DFT results

ordered AlSb0.5P0.5 (I-42d), interstitial Cu atom (Cu_i)
functional: the study of a defect (r2SCAN, against HSE06's band edges)
defect formation energy (DFE) with E_F at the center of the band gap, under defect-favoring growth conditions: 1.27 eV
ΔE_f of the interstitial (E_F at mid-gap, μ of the pure element): 1.18 eV

A15 Nb3In (211) surface
functional: RPBE
RPBE adsorption energy of H: -0.93 eV
RPBE E_ad(OH): -1.58 eV
RPBE ΔΔE_ads (H − OH): 0.65 eV

perovskite KNiF3 (Pm-3m)
functional: r2SCAN meta-GGA
ρ_calc: 3.99 g/cc
energy relative to competing phases: -24 meV per atom
cohesive energy E_c: 4.27 eV/atom
lab value: density 3.986 g/cm³ (cubic perovskite, 298 K, X-ray density)

rock-salt HfB (Fm-3m)
functional: r2SCAN meta-GGA
net spin moment: 0.00 Bohr magnetons per atom

PdAsSe (100) surface (Pbcn)
functional: HSE06, as a correction to r2SCAN+rVV10
HSE06 ionisation potential (IP): 5.81 eV
EA (HSE06): 4.70 eV

YAlSi (I41md), (110) surface
functional: r2SCAN+rVV10
surface energy per unit area: 1.31 J/m²

Ti4N5 (I4/m), interstitial C
functional: r2SCAN meta-GGA
binding energy E_b of one inserted C atom: -2.30 eV
relaxation volume Ω_rel of an interstitial carbon atom: 3.9 Å³
difference in total cell magnetic moment (with minus without one interstitial C atom): 0.00 Bohr magnetons

Mn2Ir (Cmcm), (131) surface
functional: r2SCAN meta-GGA
surface energy per unit area: 2.02 J/m²

Ni2GaGe3 (110) surface (C222_1), nonmagnetic calculation
functional: r2SCAN meta-GGA
surface energy per unit area: 1.11 J/m²

AgTaO3 (01-18) surface (R-3c)
functional: r2SCAN meta-GGA
surface energy per unit area: 1.00 J/m²

ZnPdPt2O6 (Cmmm)
functional: r2SCAN meta-GGA
calculated smallest direct gap: 1.02 eV

Mg3ZnSe4 (P-43m)
functional: HSE06 with spin-orbit coupling where it matters, at 300 K
valence-band DOS effective mass m_d* from HSE06: 1.76 m_e